Q: What does DD-PBE0 on HSE06 geometries give for the N_C–N_C center in cubic carbon (Fd-3m) (charge +1, spin 1/2, about D3d symmetry, nucleus: C with 4 C at 1.53 to 1.54 Å, 2.37 Å from the atom with the most spin, mean of 6 alike)?
A: The carbon-13 contact hyperfine coupling is 12.4 MHz, the ¹³C anisotropic hyperfine parameter b (A∥ = a + 2b) is 2.23 MHz and the net unpaired spin inside the atomic Voronoi polyhedron is 0.016 electrons.

Q: What does DD-PBE0 on HSE06 geometries give for the Sc_Si–Sc_Si center in 4H-silicon carbide (P63mc) (4H polytype, charge -1, spin 1/2, on the quasi-cubic site of Si and the quasi-cubic site of Si, about C1 symmetry, nucleus: C with 4 Si at 1.89 to 1.92 Å, 3.04 Å from the atom with the most spin)?
A: The carbon-13 contact hyperfine coupling is 4.33 MHz, the ¹³C anisotropic hyperfine parameter b (A∥ = a + 2b) is 4.55 MHz and the net unpaired spin inside the atomic Voronoi polyhedron is 0.040 electrons.